Compound	Space group	Case	Theory	Work function [eV]	experiment
ScMo$_2$O$_6$	P2$_1$/c, monoclinic	(11$\bar{1}$) surface plane	r2SCAN meta-GGA	4.56	-
Sc$_3$In	Pm$\bar{3}$m, cubic	(111) surface plane	r2SCAN meta-GGA	3.82	-
TmTe$_5$	Cmcm, orthorhombic	(021) surface plane	r²SCAN+rVV10	4.91	-
Pt$_7$Au$_2$	P$\bar{3}$1m, trigonal	(11$\bar{2}$0) surface plane	r²SCAN+rVV10	5.62	-
NaZnSb$_2$	Pmmn, orthorhombic	(013) surface plane	r²SCAN+rVV10	4.49	-
A15 trichromium silicide	-	(211) surface plane	r2SCAN meta-GGA	4.14	Cr3Si (phase not stated): work function = 3.23 eV (1400 K, thermionic emission)
ZrPd$_3$In$_2$	P$\bar{3}$m1, trigonal	(0001) surface plane	r2SCAN meta-GGA	4.60	-
B2 YRh	Pm-3m	(211) surface	r2SCAN meta-GGA	3.20	-